As substituting for Si in atomic layer 1 (site 1, coordinated by 3 Ti, 2 Ge and 1 Si) in sample 3 of an amorphous Ti0.62(Si,Ge)0.38 contact on Si0.5Ge0.5 | a tunnelling model on HSE06 with spin–orbit coupling | log10 of the contact resistivity in Ω cm² -8.83
O-covered Re monolayer on Re/Ta(110) under a strain of -4.9% | BEEF-vdW (VASP, free layers: 2, k points: 12, layers: 4, spin orbit: False) | O adsorption energy at 1/4 ML -3.88 eV | O adsorption energy from 1/4 to 1/2 ML -3.26 eV | O adsorption energy from 1/2 to 1 ML -2.68 eV | change in work function at 1/4 ML -0.03 eV | upright O vibration at 1/4 ML 514 cm⁻¹
O on Al(111) under +6% strain | the mean of r²SCAN and BEEF-vdW | O adsorption energy at 1/4 ML -4.51 eV | upright O vibration at 1/4 ML 366 cm⁻¹ | energy of swapping the top two layers under oxygen 0.00 eV/atom
F migration along the Si⁰-Si¹⁺-O path at the Si(001)/SiO2 interface (model A, entry 16: Si-Si bond length 2.34 Å, Si-O-Si bond angle 139°) in the +1 charge state | PET-MAD (a learned potential) | formation energy relative to the atom in crystalline Si and a host with the same charge -0.366 eV | energy change in the hop -0.667 eV
oxygen on a monolayer of Li on Ag on Li(110) at -4.9% strain | PET-MAD (a learned potential) | O adsorption energy at 1/4 ML -5.65 eV | O adsorption energy from 1/4 to 1/2 ML -4.75 eV | O adsorption energy from 1/2 to 1 ML -1.96 eV | upright O vibration at 1/4 ML 257 cm⁻¹
reaction in which AlH inserts into the bond between H3Si and chlorine | MP2 (PySCF) | binding energy of the complex 13.65 kJ/mol | insertion barrier 34.01 kJ/mol | reaction energy -192.44 kJ/mol
oxygen on a monolayer of V on Os on Ru(0001) at -3% strain | r²SCAN (VASP, free layers: 2, k points: 12, layers: 4, spin orbit: False) | O adsorption energy at 1/4 ML -5.85 eV | O adsorption energy from 1/4 to 1/2 ML -5.08 eV | O adsorption energy from 1/2 to 1 ML -3.83 eV | upright O vibration at 1/4 ML 551 cm⁻¹
the insertion of SiF2 into Cl3Si-AsH2 | CCSD(T) at the basis limit | binding energy of the complex 5.80 kJ/mol | insertion barrier 91.43 kJ/mol | reaction energy -122.61 kJ/mol
germanium migration along the Si⁰–Si³⁺–O pathway in model A of the interface between (001) silicon and SiO2 (entry 1, with Si–Si bond length 2.39 Å and Si–O–Si bond angle 118°) under an applied strain of +6.0% | PET-MAD (a learned potential) | energy change in the hop 1.72 eV | migration barrier 1.72 eV
substitutional P on Si site 2 (3 Ge and 1 Si neighbors) in layer 2 of the a-Ti0.50(Si,Ge)0.50/Si0.5Ge0.5 interface (sample 11) | r2SCAN | volume added by the dopant -0.573 Å³ | energy left once the dopant is taken out 0.0013 eV | volume change left once the dopant is taken out, in size 0.019 Å³
O hopping along Si⁰-Si³⁺-O at a Si(001)/SiO2 interface, model B (entry 5: Si-Si 2.34 Å, Si-O-Si 137°) | PET-MAD (a learned potential) | energy change in the hop 4.84 eV | migration barrier 5.62 eV
O-covered Al–Rh–Al(111) surface under a strain of -4.5% | the mean of r²SCAN and BEEF-vdW | O adsorption energy at 1/4 ML -4.42 eV | O adsorption energy from 1/4 to 1/2 ML -4.38 eV | O adsorption energy from 1/2 to 1 ML -4.70 eV | change in work function at 1/4 ML 0.25 eV | upright O vibration at 1/4 ML 479 cm⁻¹ | energy of swapping the top two layers under oxygen 2.3 eV/atom
phosphorus diffusion via O-Si⁴⁺-O around site 128 in amorphous SiO2 model A (Si-O-Si bond angles of 156° and 150°) | PET-MAD (a learned potential) | formation energy relative to the atom in crystalline Si 4.25 eV | energy change in the hop -0.463 eV
selenium dopant replacing silicon at film site 1, next to 6 Ti and 2 Si atoms, in sample 11 of an amorphous Ti0.50Si0.50 contact to silicon | PET-MAD (a learned potential, unrelaxed) | segregation energy from the bulk -1.05 eV
O/Zr(0001) system after a total O2 exposure of 30 L at T = 400 K | PET-MAD (a learned potential) | adsorption energy of the last O atoms -6.46 eV | mean O adsorption energy -6.82 eV
a Σ5(310) grain boundary in Mo with O in hole 1 and C in hole 3 and C for its tight atom | LDA (CP2K, unrelaxed, minimal basis) | specific resistance 0.898 fΩ m²
Σ3(111) GB in Rh with F segregated to one large-volume and one small-volume substitutional site per 3-fold supercell | PET-MAD (a learned potential) | segregation energy per defect -0.546 eV | boundary energy -0.899 J/m² | excess volume 1.33 Å
oxygen on a monolayer of Pt on Au(111) | r²SCAN (our DFT code, four layers) | O adsorption energy at 1/4 ML -1.69 eV | O adsorption energy from 1/4 to 1/2 ML -1.07 eV | O adsorption energy from 1/2 to 1 ML 0.342 eV | change in work function at 1/4 ML -0.14 eV
Σ13(134) Cu grain boundary with C at interstitial site 2 and C substituted at the tight site | PET-MAD (a learned potential) | segregation energy per defect -0.351 eV | boundary energy 0.567 J/m² | excess volume 0.507 Å
pathway for BF insertion into the H3C-SiH3 bond | CCSD(T) at the basis limit | insertion barrier 140.34 kJ/mol | reaction energy -177.43 kJ/mol | singlet-triplet gap of the attacker 352.78 kJ/mol
monolayer Pt/Ir(111) surface with oxygen adsorbed from 3 L of O2 at 350 K | the mean of r²SCAN and BEEF-vdW | adsorption energy of the last O atoms -0.636 eV | mean O adsorption energy -0.567 eV
Mo Σ13(510) GB with substitutional S at the small-volume site | r2SCAN | segregation energy per defect -2.12 eV | excess volume 0.725 Å | specific resistance 1.088 fΩ m²
Co Σ5(210) grain boundary with B at interstitial site 1 | PET-OMATPES (a learned potential, grain ang: 18, relaxed ang: 12) | segregation energy per defect -2.44 eV | boundary energy -1.34 J/m² | excess volume 0.450 Å
the reaction of HF with F3Si-OH | OrbMol (a learned potential, on PBE0 structures) | barrier 0.809 eV | reaction energy -0.296 eV
monolayer Pt/Ru(0001) surface with oxygen adsorbed from 1 L of O2 at 350 K | kinetic Monte Carlo on BEEF-vdW (VASP) | oxygen coverage 0.00 ML
(110) twist grain boundary (Σ = 3) of Cu with its lattice site of large atomic volume left vacant | r²SCAN (our DFT code, on a learned potential's structure, coarse mesh) | segregation energy per defect -0.151 eV | boundary energy 1.48 J/m²
oxygen on Th(111) at -3% strain | the mean of r²SCAN and BEEF-vdW | O adsorption energy at 1/4 ML -5.23 eV | O adsorption energy from 1/4 to 1/2 ML -5.18 eV | change in work function at 1/4 ML -0.00028 eV | upright O vibration at 1/4 ML 337 cm⁻¹ | energy of swapping the top two layers under oxygen 0.00 eV/atom
Al for Si in plane 2 (site 1, with 4 Si as neighbours) at a contact of amorphous Ti0.50Si0.50 on Si, sample 6 | r²SCAN (VASP, unrelaxed) | segregation energy from the bulk -0.953 eV | shift of the electron barrier 0.279 eV
pathway for Al(CH3) insertion into the H3Si-SiH3 bond | HSE06 (PySCF) | insertion barrier 69.24 kJ/mol | reaction energy -118.94 kJ/mol | singlet-triplet gap of the attacker 180.08 kJ/mol
O–Si(IV)–O migration pathway of beryllium at the interface between Si(001) and SiO2 (structure B strained by +5.0%, around site 9, Si–O–Si bridges of 137° and 151°) | r²SCAN (CP2K, on a learned potential's structure) | energy change in the hop -0.723 eV | migration barrier 1.36 eV
a-Ti0.50(Si,Ge)0.50/Si0.5Ge0.5 (contact sample 2, dopant: B on Ge, plane 4, site 3, NN: 1 Ge, 3 Si) | r²SCAN (our DFT code, unrelaxed) | segregation energy from the bulk -0.451 eV | shift of the electron barrier 0.643 eV
As migration along Si¹⁺–O–Sn (Sn on the Si⁴⁺ site) at the Si(110)/SiO2 interface (model A, crossing 33, ∠Si–O–Si = 160°) under +0.7% strain | r²SCAN (VASP, on a learned potential's structure, spin orbit: False) | formation energy relative to the atom in crystalline Si 2.52 eV | energy change in the hop -0.811 eV